Simulation summary

ScPd5Al4 (P4/mmm) by PET-OMat-S (machine-learned potential) → G_VRH 45.91 GPa, aggregate Young's modulus Y (VRH) 123.9 GPa, elastic stiffness constant C11 164.4 GPa, elastic stiffness constant C12 120.6 GPa, elastic stiffness constant C13 119.8 GPa, elastic stiffness constant C33 183.8 GPa
InAl5AsSb5 (P3m1) by HSE → lowest zone-center optical phonon frequency (negative if imaginary) 32.83 cm^-1
Al2B4N5As (R3) by PET-OMAD-S (machine-learned potential) → V/N 9.1 Å³ per atom
VRh3Ga2 (P4/mmm) by r²SCAN → density of states within about 0.2 eV of the Fermi energy 0.465 states/eV per atom